First-principles data

According to ωB97X-D3(BJ), an intermediate of the gas-phase ligand exchange Sc(Me-amd)3 + AlH3 → ScH(Me-amd)2 + AlH2(Me-amd) (singlet, with both the old and the new bonds; Me-amd: N,N'-dimethylacetamidinate) has an Al–N separation for the bond created by the reaction of 1.94 Å and a Mayer bond index of the Al-N bond that the reaction creates of 0.63.

According to ωB97X-D3(BJ), an intermediate of the gas-phase ligand exchange Hf(N(CH3)2)4 + AlH(CH3)2 → HfH(N(CH3)2)3 + Al(N(CH3)2)(CH3)2 (in the singlet state, with the new bonds and those yet to be cleaved) has an Al–N separation for the bond created by the reaction of 1.94 Å and a Mayer bond index of the Al-N bond that the reaction creates of 0.57.

According to B3LYP-D4/C-PCM, the intermediate in the aqueous cleavage of the Al-N bond of Al(OH)2(H2O)-NHAl(OH)2(H2O) (a cluster model of AlN) by H2O2 (keeping its O-O bond) (3 further explicit waters, etchant at 1 mol/L, a path on which the metal first binds the new group; at this point: with the bond whole and a new group other than water on the metal) has an Al–N_LG distance (LG: leaving group) of 1.922 Å.

At the ωB97X-V level, the product complex of the gas-phase ligand exchange Mo(N(CH3)2)4 + Al(CH3)3 → Mo(N(CH3)2)3(CH3) + Al(N(CH3)2)(CH3)2 (singlet) (remark: spin-contaminated) shows an Al–N separation for the bond created by the reaction of 1.92 Å and a Mayer bond index of the Al-N bond that the reaction creates of 0.64.

At the B3LYP-D4/C-PCM level, the reaction intermediate for cleavage of the Al–N bond in AlCl2(H2O)-NH2 (AlN cluster model) by HCl in aqueous solution (3 further explicit waters, etchant at 1 mol/L, its parts already together, a path on which the metal first binds the new group; at this point: with the bond whole and a new group other than water on the metal) shows an Al–N_LG distance (LG: leaving group) of 2.007 Å.